Simulation summary

r²SCAN+rVV10 shifted to the HSE06 gap gives RbCeHgSe3 [#63] a refractive index at long wavelengths of 2.25, an electronic permittivity of 5.07, a refractive index at 589 nm of 2.35, a birefringence at long wavelengths of 0.132, a birefringence at 589 nm of 0.153 and an onset of direct absorption at 1 per μm of 2.91 eV. r²SCAN shifted to the HSE06 gap + spin-orbit coupling predicts that SrCaAuBi [F-43m] has a refractive index at long wavelengths of 6.55, an electronic permittivity of 42.8, a refractive index at 589 nm of 2.62, an onset of direct absorption at 1 per μm of 0.20 eV, a calculated onset above band gap of 0.09 eV and an onset of direct absorption at 10 per μm of 0.64 eV. r²SCAN+rVV10 shifted to the HSE06 gap gives C18H18N4O4 [#2] a refractive index at long wavelengths of 1.85, an electronic permittivity of 3.44, a refractive index at 589 nm of 1.94, a birefringence at long wavelengths of 0.587, a birefringence at 589 nm of 0.728 and a Abbe number of 12. r²SCAN+rVV10 shifted to the HSE06 gap predicts that AuSbSe3 [#12] has a refractive index at long wavelengths of 4.65, an electronic permittivity of 21.6, a refractive index at 589 nm of 3.42, a birefringence at long wavelengths of 2.558, a birefringence at 589 nm of 2.221 and an onset of direct absorption at 1 per μm of 0.77 eV.